Si(100)-(2×1), with one OH and one H on each dimer, and every OH on the same side of the row, reaction O-H* + InMe3 → O-InMe2* + CH4 (first ligand exchange), 1.18 nm² cell by transition-state theory on rev-vdW-DF2//r2SCAN+rVV10 (remark: r2SCAN+rVV10 missed its lab check on barriers) → log10 of the rate of crossing the barrier in s⁻¹ (from the gas at 1 Torr, per free site, 100 °C) 4.1, log10 of the rate of crossing the barrier in s⁻¹ (from the gas at 1 Torr, per free site, 200 °C) 3.4, log10 of the rate of crossing the barrier in s⁻¹ (from the gas at 1 Torr, per free site, 300 °C) 2.9, log10 of the rate of crossing the barrier in s⁻¹ (from the gas at 1 Torr, per free site, 400 °C) 2.6, log10 of the rate constant of crossing the barrier in s⁻¹ (from the adsorbed state, 100 °C) 7.6, log10 of the rate constant of crossing the barrier in s⁻¹ (from the adsorbed state, 200 °C) 8.9
alpha-quartz SiO2 [P3221], B on Si's site next to a vacancy of O, charge +1, C1 symmetry, local vibrational mode: the 3rd highest of 4, in a phonon gap by r²SCAN (remark: its lab check passed, but had no case like this) → isotope shift of the harmonic wavenumber (¹⁰B in place of ¹¹B at the defect's B) 6.9 cm-1